DFT results

We ran DFT (r2SCAN) on a Ga atom (bonded to 4 O; 3.70 Å from the defect) at interstitial H (charge -1; as H on metal; nearest metals In at 1.9 Å, In at 1.9 Å, Ga at 2.8 Å, Ga at 2.8 Å and Zn at 3.2 Å) in amorphous InGaZnO4 (remark: such values missed their lab check; a learned potential made the glass; usually not the lowest form at this charge; includes a lasting rearrangement of the glass) and found that its ⁷¹Ga quadrupole coupling constant (C_Q) is 10.4 MHz and its quadrupole asymmetry parameter η is 0.55.
We ran DFT (r2SCAN) on a Ga atom (bonded to 4 O; 3.57 Å from the defect) at interstitial H (charge +1; as a hydroxyl; nearest metals Ga at 2.3 Å, Ga at 2.4 Å, Zn at 2.4 Å, Ga at 2.7 Å and Ga at 2.8 Å) in amorphous Ga-Zn oxide (Ga:Zn = 5:1) (remark: such values missed their lab check; a learned potential made the glass; the sign means little, as η is near 1) and found that its ⁷¹Ga quadrupole coupling constant (C_Q) is -13.1 MHz and its quadrupole asymmetry parameter η is 0.93.
We ran r2SCAN with semicore states on a Ga atom (bonded to 4 O at 1.84 to 1.86 Å) in Ga-Zn-O in the amorphous phase (Ga:Zn at. ratio 1:2) (defect-free, quenched sample 1) (remark: such values missed their lab check; a learned potential made the glass) and found that its ⁷¹Ga quadrupole coupling constant (C_Q) is 10.4 MHz.
We ran HSE06 on r2SCAN geometries on a Ga atom (bonded to 5 O; 3.59 Å from the defect) at an O vacancy holding one H (charge -1; as H on metal; the missing O was bonded to 1 In and 2 Ga; nearest metals Ga at 1.6 Å, Ga at 2.2 Å, In at 2.5 Å, Ga at 2.7 Å and Ga at 3.5 Å) in amorphous In-Ga-Zn oxide (In:Ga:Zn = 2:3:1) (remark: such values missed their lab check; a learned potential made the glass; it may ionize in a larger cell; metals trap two of the electrons, and in HSE06 such forms are almost never as stable as charge +1) and found that its ⁷¹Ga quadrupole coupling constant (C_Q) is -21.6 MHz.
When a Ga atom (bonded to 5 O at 1.82 to 2.15 Å) in amorphous In-Ga oxide (In:Ga = 1:1) (defect-free, quenched sample 1) is calculated with r2SCAN with semicore states (remark: such values missed their lab check; a learned potential made the glass), the ⁷¹Ga quadrupole coupling constant (C_Q) is -21.1 MHz.
We ran DFT (r2SCAN) on a Ga atom (bonded to 4 O; 3.07 Å from the defect) at an O vacancy (charge +2; the missing O was bonded to 1 In, 2 Ga and 1 Zn; nearest metals Zn at 2.3 Å, In at 2.6 Å, Ga at 2.8 Å, Ga at 2.9 Å and Ga at 3.1 Å) in In-Ga-Zn oxide (amorphous, 1:3:6 metal atomic ratio) (remark: such values missed their lab check; a learned potential made the glass; the sign means little, as η is near 1) and found that its ⁷¹Ga quadrupole coupling constant (C_Q) is 9.6 MHz and its quadrupole asymmetry parameter η is 0.92.
When a Ga atom (bonded to 4 O at 1.81 to 1.87 Å) in Ga-Zn-O in the amorphous phase (Ga:Zn at. ratio 1:1) (defect-free, quenched sample 2) is calculated with r2SCAN with semicore states (remark: such values missed their lab check; a learned potential made the glass), the ⁷¹Ga quadrupole coupling constant (C_Q) is 24.5 MHz.
We ran DFT (r2SCAN) on a Ga atom (bonded to 4 O; to 5 O without the defect; 2.42 Å from the defect) at an O vacancy holding one H (charge -1; as H on metal; the missing O was bonded to 3 Ga and 1 Zn; nearest metals Ga at 2.0 Å, Ga at 2.2 Å, Ga at 2.4 Å, Zn at 2.4 Å and Ga at 3.0 Å) in amorphous In-Ga-Zn oxide (In:Ga:Zn = 1:3:2) (remark: such values missed their lab check; a learned potential made the glass; it may ionize in a larger cell; metals trap two of the electrons, and in HSE06 such forms are almost never as stable as charge +1; includes a lasting rearrangement of the glass) and found that its ⁷¹Ga quadrupole coupling constant (C_Q) is -20.3 MHz and its quadrupole asymmetry parameter η is 0.63.
When a Ga atom (bonded to 4 O at 1.81 to 1.90 Å) (the higher in coupling of 2 such) in In-Ga-Zn oxide (amorphous, 2:2:1 metal atomic ratio) (defect-free, quenched sample 1) is calculated with LAK on r2SCAN geometries (remark: such values missed their lab check; a learned potential made the glass), the ⁷¹Ga quadrupole coupling constant (C_Q) is 16.8 MHz.
When a Ga atom (bonded to 5 O at 1.87 to 2.15 Å) in amorphous In-Ga-Zn oxide (In:Ga:Zn = 1:1:2) (defect-free, quenched sample 4) is calculated with DFT (r2SCAN) (remark: such values missed their lab check; a learned potential made the glass), the ⁷¹Ga quadrupole coupling constant (C_Q) is -12.2 MHz and the quadrupole asymmetry parameter η is 0.57.
When a Ga atom (bonded to 5 O at 1.87 to 2.07 Å) in amorphous Ga2O3 (defect-free, quenched sample 4) is calculated with LAK on r2SCAN geometries (remark: such values missed their lab check; a learned potential made the glass), the ⁷¹Ga quadrupole coupling constant (C_Q) is -15.7 MHz.
When a Ga atom (bonded to 4 O; 2.77 Å from the defect) at interstitial H (charge +1; as a hydroxyl; nearest metals Ga at 2.5 Å, Ga at 2.5 Å, Ga at 2.7 Å, Ga at 2.8 Å and Ga at 3.1 Å) in In-Ga-O in the amorphous phase (In:Ga at. ratio 1:5) is calculated with LAK on r2SCAN geometries (remark: such values missed their lab check; a learned potential made the glass), the ⁷¹Ga quadrupole coupling constant (C_Q) is -14.3 MHz.
When a Ga atom (bonded to 4 O at 1.82 to 1.89 Å) in amorphous In-Ga-Zn oxide (In:Ga:Zn = 3:2:1) (defect-free, quenched sample 1) is calculated with DFT (r2SCAN) (remark: such values missed their lab check; a learned potential made the glass), the ⁷¹Ga quadrupole coupling constant (C_Q) is -11.6 MHz and the quadrupole asymmetry parameter η is 0.80.
We ran DFT (r2SCAN) on a Ga atom (bonded to 5 O; 3.85 Å from the defect) at interstitial H (charge -1; as H on metal; nearest metals In at 1.9 Å, In at 2.2 Å, In at 2.5 Å, In at 2.6 Å and Zn at 3.2 Å) in In-Ga-Zn oxide (amorphous, 4:1:1 metal atomic ratio) (remark: such values missed their lab check; a learned potential made the glass; usually not the lowest form at this charge; includes a lasting rearrangement of the glass) and found that its ⁷¹Ga quadrupole coupling constant (C_Q) is 8.1 MHz and its quadrupole asymmetry parameter η is 0.81.
When a Ga atom (bonded to 5 O at 1.88 to 2.19 Å) in In-Ga-Zn oxide (amorphous, 2:1:1 metal atomic ratio) (defect-free, quenched sample 5) is calculated with HSE06 on r2SCAN geometries (remark: such values missed their lab check; a learned potential made the glass), the ⁷¹Ga quadrupole coupling constant (C_Q) is 10.8 MHz.
We ran HSE06 on r2SCAN geometries on a Ga atom (bonded to 4 O and 1 H; to 4 O without the defect; 1.97 Å from the defect) at interstitial H (charge -1; as H on metal; nearest metals In at 1.9 Å, Ga at 2.0 Å, Ga at 2.1 Å, Ga at 2.8 Å and Zn at 3.4 Å) in In-Ga-Zn oxide (amorphous, 4:2:3 metal atomic ratio) (remark: such values missed their lab check; a learned potential made the glass; usually not the lowest form at this charge) and found that its ⁷¹Ga quadrupole coupling constant (C_Q) is -18.1 MHz.